Computed values

* bare W(110), ordered monolayer of the carboxylic acid C3H6O2 (R-COOH → RCOO* + ½ H2, R = ethyl), 4.04 molecules per nm², 2 per cell: rev-vdW-DF2 (remark: this kind of calculation missed its lab check) monolayer thickness (from the uncoated surface's top atom to the molecules', not counting H) 4.6 Å
* bare monoclinic HfO2(001), ordered monolayer of the amine C8H19N (R-NH2 → RNH2*, R = octyl), 3.79 molecules per nm², 1 per cell: rev-vdW-DF2 (remark: this kind of calculation missed its lab check) monolayer thickness (from the uncoated surface's top atom to the molecules', not counting H) 7.7 Å
* bare α-Al2O3(0001), ordered monolayer of the phosphonic acid C6H7O3P (R-PO(OH)2 → RPO3H* + H*, R = phenyl, H* on a surface anion), 3.41 molecules per nm², 2 per cell: rev-vdW-DF2 (remark: this kind of calculation missed its lab check; protons moved, so the layer isn't quite the equation's product; includes a rearrangement of the surface) monolayer thickness (from the uncoated surface's top atom to the molecules', not counting H) 7.2 Å
* SiO2(0001) (α-quartz, 9.7 geminal SiOH/nm²), ordered monolayer of the silanetriol C11H26O3Si (O-H* + R-Si(OH)3 → O-Si(OH)2R* + H2O, R = undecyl), 4.87 × 10¹⁴ molecules/cm², 1 per cell: rev-vdW-DF2 (remark: this kind of calculation missed its lab check; the silanes aren't cross-linked; includes a rearrangement of the surface) monolayer thickness (from the uncoated surface's top atom to the molecules', not counting H) 13.6 Å
* WO3(001) (monoclinic, clean surface), ordered monolayer of the amine C10H6F17N (R-NH2 → RNH2*, R = 1H,1H,2H,2H-perfluorodecyl), 3.69 × 10¹⁴ molecules/cm², 2 per cell: rev-vdW-DF2 (remark: this kind of calculation missed its lab check) monolayer thickness (from the uncoated surface's top atom to the molecules', not counting H) 12.9 Å
* (0001) face of bare ruthenium, ordered monolayer of the carboxylic acid C5H10O2 (R-COOH → RCOO* + ½ H2, R = butyl), 5.29 × 10¹⁴ molecules/cm², 1 per cell: rev-vdW-DF2 (remark: this kind of calculation missed its lab check) monolayer thickness (from the uncoated surface's top atom to the molecules', not counting H) 7.4 Å
* (100) face of bare copper, ordered monolayer of the carboxylic acid C13H26O2 (R-COOH → RCOO* + ½ H2, R = dodecyl), 5.26 × 10¹⁴ molecules/cm², 2 per cell: rev-vdW-DF2 (remark: this kind of calculation missed its lab check) monolayer thickness (from the uncoated surface's top atom to the molecules', not counting H) 15.9 Å